Computed values

At the hybrid DFT (HSE06) level, the (11-20) Sc2In3N5 surface (R3m, No. 160) (3.5 Å thin film) shows an ionization potential of 5.0 eV. At the DFT (PBEsol) level, the (10-10) Al2GaB3N6 surface (P31m, No. 157) (8.6 Å thin film) shows an ionization potential of 5.1 eV. According to hybrid DFT (HSE06), the (100) surface of Ca4GeS5 (I4) (4.4 Å film) has an ionization potential of 4.7 eV. At the hybrid DFT (HSE06) level, the (110) Ti2V2GaS8 surface (Imm2, No. 44) (14.5 Å thin film) shows an ionization potential of 5.9 eV. At the DFT (r2SCAN) level, the (010) Ga5NPAs3 surface (Cm, No. 8) (7.6 Å thin film) shows an ionization potential of 5.4 eV. According to rVV10, a two-dimensional structure of TiSn3S3Se5 (Pm, No. 6) (1-layer slab) (remark: doubtful) has an ionization potential of 6.2 eV. According to hybrid DFT (HSE06), the (110) MgLa2O4 surface (Cmce, No. 64) (10.0 Å thin film) has an ionization potential of 5.5 eV. According to DFT (PBEsol), the (001) CdGa2GeO6 surface (C2/c, No. 15) (5.2 Å thin film) has an ionization potential of 6.8 eV.